According to HSE06, cubic praseodymium zirconate (Pr2Zr2O7) (Fd-3m) (remark: without spin-orbit coupling) has an n-type Fermi surface complexity factor N_v*K* from HSE06 of 0.9, a HSE06 conduction-band effective mass in the light-mass direction of 0.78 mₑ, a HSE06 electron effective mass along the heaviest direction of 0.78 mₑ, a minimum vertical separation between the two lowest conduction bands near the CBM (HSE06) of 0.87 eV, an assured n-type complexity factor calculated with the HSE06 hybrid functional of 0.9 and an assured HSE06 electron DOS effective mass of 0.74 mₑ.

According to HSE06, double perovskite MgO6Sr2U has an n-type Fermi surface complexity factor N_v*K* from HSE06 of 0.0, a minimum vertical separation between the two lowest conduction bands near the CBM (HSE06) of 0.00 eV, an assured n-type complexity factor calculated with the HSE06 hybrid functional of 0.0, an assured HSE06 electron DOS effective mass of 14.79 mₑ and a minimum direct CB1–CB2 splitting near the CBM (HSE06, up to 5 eV) of 0.00 eV.

At the HSE06 level, monoclinic GaO9Ta3 (C2/c) shows an n-type Fermi surface complexity factor N_v*K* from HSE06 of 2, a HSE06 conduction-band effective mass in the light-mass direction of 1.43 mₑ, a HSE06 electron effective mass along the heaviest direction of 5.32 mₑ, a minimum vertical separation between the two lowest conduction bands near the CBM (HSE06) of 0.18 eV, an assured n-type complexity factor calculated with the HSE06 hybrid functional of 0.9 and an assured HSE06 electron DOS effective mass of 3.02 mₑ.

According to HSE06, wurtzite-derived MoN4Zn3 has an n-type Fermi surface complexity factor N_v*K* from HSE06 of 2.5, a HSE06 conduction-band effective mass in the light-mass direction of 1.42 mₑ, a HSE06 electron effective mass along the heaviest direction of 2.62 mₑ, a minimum vertical separation between the two lowest conduction bands near the CBM (HSE06) of 0.01 eV, an assured n-type complexity factor calculated with the HSE06 hybrid functional of 1.6 and an assured HSE06 electron DOS effective mass of 2.48 mₑ.

At the HSE06 level, 6H-perovskite Ba3O9Sb2Zn shows an n-type Fermi surface complexity factor N_v*K* from HSE06 of 1, a HSE06 conduction-band effective mass in the light-mass direction of 0.33 mₑ, a HSE06 electron effective mass along the heaviest direction of 0.34 mₑ, a minimum vertical separation between the two lowest conduction bands near the CBM (HSE06) of 0.77 eV, an assured n-type complexity factor calculated with the HSE06 hybrid functional of 1 and an assured HSE06 electron DOS effective mass of 0.32 mₑ.

At the HSE06 level, monoclinic Ba3Ca2N6Si2 (C2/c) shows an n-type Fermi surface complexity factor N_v*K* from HSE06 of 1, a HSE06 conduction-band effective mass in the light-mass direction of 0.47 mₑ, a HSE06 electron effective mass along the heaviest direction of 0.86 mₑ, a minimum vertical separation between the two lowest conduction bands near the CBM (HSE06) of 0.54 eV, an assured n-type complexity factor calculated with the HSE06 hybrid functional of 1 and an assured HSE06 electron DOS effective mass of 0.56 mₑ.

According to HSE06, SrBi2O6 (P-31m) has an n-type Fermi surface complexity factor N_v*K* from HSE06 of 1, a HSE06 conduction-band effective mass in the light-mass direction of 0.38 mₑ, a HSE06 electron effective mass along the heaviest direction of 0.55 mₑ, a minimum vertical separation between the two lowest conduction bands near the CBM (HSE06) of 2.43 eV, an assured n-type complexity factor calculated with the HSE06 hybrid functional of 1 and an assured HSE06 electron DOS effective mass of 0.42 mₑ.

At the HSE06 level, trigonal BaMgO8Si2Sr2 (P-3m1) shows an n-type Fermi surface complexity factor N_v*K* from HSE06 of 1, a HSE06 conduction-band effective mass in the light-mass direction of 0.39 mₑ, a HSE06 electron effective mass along the heaviest direction of 0.49 mₑ, a minimum vertical separation between the two lowest conduction bands near the CBM (HSE06) of 0.61 eV, an assured n-type complexity factor calculated with the HSE06 hybrid functional of 1 and an assured HSE06 electron DOS effective mass of 0.41 mₑ.

According to HSE06, pre-perovskite lead titanium oxide has an n-type Fermi surface complexity factor N_v*K* from HSE06 of 1.1, a HSE06 conduction-band effective mass in the light-mass direction of 1.06 mₑ, a HSE06 electron effective mass along the heaviest direction of 1.68 mₑ, a minimum vertical separation between the two lowest conduction bands near the CBM (HSE06) of 0.20 eV, an assured n-type complexity factor calculated with the HSE06 hybrid functional of 1.1 and an assured HSE06 electron DOS effective mass of 1.51 mₑ.

According to HSE06, rhombohedral O3SbTl (R-3) has an n-type Fermi surface complexity factor N_v*K* from HSE06 of 1.3, a HSE06 conduction-band effective mass in the light-mass direction of 0.68 mₑ, a HSE06 electron effective mass along the heaviest direction of 2.62 mₑ, a minimum vertical separation between the two lowest conduction bands near the CBM (HSE06) of 1.41 eV, an assured n-type complexity factor calculated with the HSE06 hybrid functional of 1.2 and an assured HSE06 electron DOS effective mass of 0.91 mₑ.

At the HSE06 level, orthorhombic CdO5Ti2 (Cmcm) shows an n-type Fermi surface complexity factor N_v*K* from HSE06 of 1.4, a HSE06 conduction-band effective mass in the light-mass direction of 1.17 mₑ, a HSE06 electron effective mass along the heaviest direction of 9.91 mₑ, a minimum vertical separation between the two lowest conduction bands near the CBM (HSE06) of 0.12 eV, an assured n-type complexity factor calculated with the HSE06 hybrid functional of 1.4 and an assured HSE06 electron DOS effective mass of 2.44 mₑ.

According to HSE06, 14H-carborundum (P3m1) has an n-type Fermi surface complexity factor N_v*K* from HSE06 of 3.5, a HSE06 conduction-band effective mass in the light-mass direction of 0.33 mₑ, a minimum vertical separation between the two lowest conduction bands near the CBM (HSE06) of 0.10 eV, an assured n-type complexity factor calculated with the HSE06 hybrid functional of 3.5, an assured HSE06 electron DOS effective mass of 1.15 mₑ and a minimum direct CB1–CB2 splitting near the CBM (HSE06, up to 5 eV) of 0.10 eV.

At the HSE06 level, In2O3 (Pnma) shows an n-type Fermi surface complexity factor N_v*K* from HSE06 of 1, a HSE06 conduction-band effective mass in the light-mass direction of 0.16 mₑ, a HSE06 electron effective mass along the heaviest direction of 0.19 mₑ, a minimum vertical separation between the two lowest conduction bands near the CBM (HSE06) of 1.84 eV, an assured n-type complexity factor calculated with the HSE06 hybrid functional of 1 and an assured HSE06 electron DOS effective mass of 0.17 mₑ.

At the HSE06 level, monoclinic F2O2Sr2 (C2/m) shows an n-type Fermi surface complexity factor N_v*K* from HSE06 of 2.9, a HSE06 conduction-band effective mass in the light-mass direction of 0.55 mₑ, a HSE06 electron effective mass along the heaviest direction of 2.81 mₑ, a minimum vertical separation between the two lowest conduction bands near the CBM (HSE06) of 1 eV, an assured n-type complexity factor calculated with the HSE06 hybrid functional of 1.1 and an assured HSE06 electron DOS effective mass of 0.83 mₑ.

According to HSE06, cubic Bi12GeO20 (I23) has an n-type Fermi surface complexity factor N_v*K* from HSE06 of 2.4, a HSE06 conduction-band effective mass in the light-mass direction of 0.94 mₑ, a HSE06 electron effective mass along the heaviest direction of 0.94 mₑ, a minimum vertical separation between the two lowest conduction bands near the CBM (HSE06) of 0.00 eV, an assured n-type complexity factor calculated with the HSE06 hybrid functional of 2.4 and an assured HSE06 electron DOS effective mass of 1.68 mₑ.

At the HSE06 level, triclinic N2OTi2 (P1) shows an n-type Fermi surface complexity factor N_v*K* from HSE06 of 1, a HSE06 conduction-band effective mass in the light-mass direction of 0.78 mₑ, a HSE06 electron effective mass along the heaviest direction of 0.86 mₑ, a minimum vertical separation between the two lowest conduction bands near the CBM (HSE06) of 0.72 eV, an assured n-type complexity factor calculated with the HSE06 hybrid functional of 1 and an assured HSE06 electron DOS effective mass of 0.80 mₑ.